{"compound": "PtSnSe₄", "space_group": "P3̄m1", "method": "LDA", "theoretical band gap [eV]": 0.00}
{"compound": "SnWO5", "space_group": "I4mm", "method": "HSE06@PBE", "theoretical band gap [eV]": 3.87}